[DFT-HSE06] cubic NbMnNiGa in F4̄3m: computed energy gap = 0.00 eV
[DFT-PBEsol] wurtzite CdS in P63mc, Fe substituting for Cd, 1 in 18 (remark: doubtful: the moment doesn't fit the electron count, so bands are partly filled on this k-mesh): total spin magnetic moment of the cell = 4.23 μB, maximum atom-resolved spin moment = 3.253 μB
[DFT-HSE06] monoclinic In₂Ga₁₄AsP₁₅ in Pm: computed width of the largest electronic gap close to E_F = 2.123 eV, computed HOMO-LUMO energy gap ΔE_HL = 2.123 eV
[DFT (LDA)] InSb in P42/mnm, (101) surface, 12.0 Å film (remark: doubtful: it includes the strain energy of another functional's geometry): surface formation energy = 0.46 J/m^2
[r²SCAN+D3(BJ)] ZrTi4Se10 in P-3m1, neutral Se vacancy (site 2 of 5), 45-atom cell: N(E) within ~0.4 eV of E_F = 0.395 states/eV per atom
[rVV10] orthorhombic ScTeI in Pmmn, sheet, 3-layer slab (remark: doubtful): m_e* = 1.03 mₑ
[MACE-MPA-0 (machine-learned potential)] HfTiSe4 in Imma, (110) surface, 12.9 Å film: surface formation energy = 0.27 J/m^2
[DFT-HSE06] BaMn2Ge2 in I4/mmm, (101) surface, 7.7 Å film (remark: doubtful): electron work function = 3.47 eV
[PET-MAD-S 1.6 (machine-learned potential)] BiSbTe₂Se, neutral tellurium antisite on the selenium site (next to 3 Sb) in a sheet, 20-atom simulation cell, with respect to the elemental phases: formation energy = 0.10 eV
[DFT-HSE06] stannite-type Cu₂HgSnSe₄, platinum-on-tin substitution, site fraction 1/4: computed HOMO-LUMO energy gap ΔE_HL = 0.000 eV
[HISS] Sc5TiIn6 in Immm: net magnetic moment μ = 0.32 Bohr magnetons per atom
[HISS+SOC] tetragonal CaRhSiN (100) surface in P4/nmm, 5.8-Å-thick slab: electron work function = 3.66 eV
[DFT-PBEsol] tetragonal ordered CoGa₀.₇₅Al₀.₂₅ in P4/mmm, copper-on-cobalt substitution (next to 4 Al and 4 Ga), site fraction 1/16: substitutional energy = 0.90 eV
[DFT-PBEsol] MnZrS3 in P21/m: min. internuclear distance = 2.383 Å
[r²SCAN+rVV10] monoclinic GeSb₂Se₂Te₂ in Cm, iodine-on-tellurium substitution (next to 3 Ge and 3 Sb), site fraction 1/12: cell parameter a = 7.172 Å, b = 4.161 Å, cell length c = 27.13 Å, mean dopant-site bond length (CN = 6) = 3.274 Å, ΔV/V (per-atom volumes) = 1.115 %
[HSE03] tetragonal CsK₂AsO₄ (100) surface in I4̄2m, 12.7-Å-thick slab (remark: doubtful: it includes the strain energy of another functional's geometry): surface formation energy = 0.30 J/m^2
[DFT-r2SCAN] monoclinic Ga₅AlSb₆ in Pm: cell parameter a = 7.523 Å, b = 4.344 Å, cell length c = 10.62 Å
[DFT-r2SCAN] 6H-ZnS in P63mc, Sb substituting for S (site 1 of 3), 1 in 24: cell parameter a = 3.821 Å, cell length c = 18.88 Å, mean dopant-site bond length (CN = 4) = 2.542 Å, ΔV/V (per-atom volumes) = 1.644 %
[SCAN+rVV10] monoclinic TlHCl₂ in P2₁/m, sheet, number of layers: 1: heat of formation = -0.85 eV/atom
[DFT-r2SCAN] monoclinic CrIrNi (010) surface in P2₁/m, 6.2-Å-thick slab: surface formation energy = 2.64 J/m^2
[BEEF-vdW] CoNiAl6 in R3m, (11-20) surface, 6.9 Å film (remark: doubtful: it includes the strain energy of another functional's geometry): surface formation energy = 1.28 J/m^2
[DFT-r2SCAN] monoclinic Mg₂Pd₃As₂ in C2/m: N(E) within ~0.4 eV of E_F = 0.360 states/eV per atom
[DFT-r2SCAN] tetragonal TaIr₂Cu (100) surface in I4/mmm, 7.9-Å-thick slab: electron work function = 4.77 eV
[DFT-r2SCAN] monoclinic sodium orthothioborate (Na₃BS₃) in C2/c, neutral missing boron atom, calculated in a cell of 28 atoms (remark: doubtful): total spin magnetic moment of the cell = 0.500 μB, maximum atom-resolved spin moment = 0.196 μB
[DFT-HSE06] monoclinic Fe₃Pt₄PdNi₄ in Pm, neutral nickel antisite on the iron site (next to 5 Ni and 7 Pt), 24-atom simulation cell, with respect to the elemental phases (remark: doubtful: it includes the strain energy of another functional's geometry): formation energy = 0.51 eV
[DFT-HSE06] monoclinic NaAuSe₂ (010) surface in P2₁/c, 8.4-Å-thick slab: computed energy gap = 0.80 eV
[DFT-r2SCAN] cubic BaSr₃Pd in Pm3̄m, rubidium-on-barium substitution, site fraction 1/8: cell parameter a = 6.163 Å, mean dopant-site bond length (CN = 12) = 4.387 Å, ΔV/V (per-atom volumes) = 0.447 %
[DFT-r2SCAN] tetragonal IrSn₄ in P4/nbm: frequency of the lowest Γ-point optical mode (negative values denote imaginary frequencies) = 32.27 cm^-1
[HISS] Hf2Zr2C3O in R-3m, neutral Hf vacancy, 32-atom cell: N(E) within ~0.4 eV of E_F = 0.131 states/eV per atom
[HSE06+D3(BJ)] hexagonal tantalum(IV) telluride (TaTe₂) in P6̄m2, sheet, 4-layer slab (remark: doubtful: the cells may differ in a second way, such as a distortion that only some of them made, so their differences needn't come from the stated change): electron work function = 5.12 eV
[PBEsol+DMFT] Mn2Rh3Sb in P-3m1, (11-20) surface, 8.7 Å film: maximum dynamically screened moment of a d shell in the paramagnetic state = 4.147 μB, max. d-shell μ_inst = 4.222 μB
[DFT-r2SCAN] tetragonal Mg₂AuGaSe₄ (100) surface in I4̄2m, 11.9-Å-thick slab: EA = 4.62 eV